Computed values

Ni2FeRuO6 (nickel iron ruthenium oxide) (No. 146); r2SCAN+U; signed distance to the hull of all other phases (positive above) 19 meV per atom
Fe3MoO6 (R-3); r2SCAN+U; signed distance to the hull of all other phases (positive above) 68 meV per atom
Zn2Ni2O5 (Cm); r2SCAN+U; signed distance to the hull of all other phases (positive above) 56 meV per atom; electronic density of states at the Fermi level N(EF) 0.11 per eV per atom
Ni4PdPt (P4/mmm); r2SCAN; signed distance to the hull of all other phases (positive above) 24 meV per atom
Ga2N (gallium nitride) (No. 20); r2SCAN; signed distance to the hull of all other phases (positive above) 35 meV per atom; electronic density of states at the Fermi level N(EF) 0.10 per eV per atom
AgSbO3 (No. 12); r2SCAN; signed distance to the hull of all other phases (positive above) 10 meV per atom
Mn3MoO6 (manganese molybdenum oxide) (No. 146); r2SCAN; signed distance to the hull of all other phases (positive above) 59 meV per atom
ZnAl2B2ON4 (P21); r2SCAN; signed distance to the hull of all other phases (positive above) 36 meV per atom
Ca2GaSnN3 (calcium gallium tin nitride) (No. 62); r2SCAN; signed distance to the hull of all other phases (positive above) 8 meV per atom; atomisation energy per atom 4.29 eV atom⁻¹
TcTe2O6 (No. 108); r2SCAN; signed distance to the hull of all other phases (positive above) 46 meV per atom
SrMn2Co2GaAl2As (P4mm); r2SCAN; signed distance to the hull of all other phases (positive above) 194 meV per atom
Cr2Mo2Te5 (chromium molybdenum telluride) (No. 2); r2SCAN+rVV10; signed distance to the hull of all other phases (positive above) 28 meV per atom; atomisation energy per atom 3.90 eV atom⁻¹; electronic density of states at the Fermi level N(EF) 0.41 per eV per atom